[DFT-HSE06] Co1 Fe4 Ni1 Pt2(110) surface (space group P4mm, no. 99), slab thickness = 9.4 Å (remark: doubtful): spin polarisation near the Fermi level = -1.54 %